First-principles data

Formula	Symmetry	Theory	Modulus of elasticity in shear [GPa]	Young's modulus [GPa]
Cu2Au6Ga	P42/mnm	DFT-r2SCAN	25	71
BaMg2Pt	Cmcm	DFT-r2SCAN	21	53
thiospinel Rh2NiS4	-	r2SCAN+rVV10	48	129
Mg2Ca6O	Fm-3m, no. 225	r2SCAN+rVV10	15	38
In4Mg6Sr	P-6m2, no. 187	r2SCAN+rVV10	21	54
KGaTe2	I4/mcm	r2SCAN+rVV10	15	38
Ni5Ge2	P63cm	DFT-r2SCAN	49	136
anti-Th3P4-type Gd4Sb3	-	r2SCAN+rVV10	37	95
Cs3Tb2Br9	R-3c	r2SCAN+rVV10	8	20
ZrAs4O12	Pbcn	DFT-r2SCAN	14	30
URbO3Br	P21/m, no. 11	r2SCAN+rVV10	18	44
Ti2Cu2Nd2Ba2O11	P4/mmm, no. 123	DFT-r2SCAN	84	211
Ga3ZrY	Cmcm, no. 63	DFT-r2SCAN	69	166
Re2O13S2	Pba2, no. 32	r2SCAN+rVV10	19	45
CoLaAsH	P4/nmm, no. 129	DFT-r2SCAN	55	135
Pb3AlZr5	P63/mcm, no. 193	DFT-r2SCAN	66	165
Zr2CTe	P63/mmc	DFT (LDA)	104	256
W5N6	P63/mcm, no. 193	r2SCAN+rVV10	247	604
MgGd3O	Pm-3m, no. 221	r2SCAN+rVV10	42	104
Bi3Ba	C2/m, no. 12	DFT-r2SCAN	15	39
Ag4Mg5	P63/mcm, no. 193	DFT-r2SCAN	35	90
Ga9Pt2Y3	Immm, no. 71	DFT-r2SCAN	60	150
K3AsSe3	P213, no. 198	r2SCAN+rVV10	9	23
BiGa11Nb18	C2, no. 5	DFT-r2SCAN	97	247